First-principles data

Within r2SCAN+rVV10, LaZn(110) (Pm-3m) deposited on AgInTe2(110) (I-42d) (remark: this method failed a lab check: work of separation) is found to have a work of separation of 1.81 J/m².
SrNb2O6(101) (P2_1/c) deposited on TiO2(101) (P4_2/mnm) was studied in r2SCAN+rVV10, where its work of separation equals 1.26 J/m², its shortest distance across equals 1.81 Å and its interface dipole equals -0.209 eV.
P-3m1 Ag2BaS2(10-11) on Pm-3m Mg3NF3(100) was studied in r2SCAN+rVV10, where its work of separation equals 0.906 J/m², its shortest distance across equals 2.55 Å and its interface dipole equals 0.813 eV.
Within r2SCAN+rVV10, SrO(100) (Fm-3m) deposited on Bi2Se3O10(100) (C2/c) is found to have a work of separation of 0.657 J/m², a shortest distance across of 1.70 Å and an interface dipole of -2.50 eV.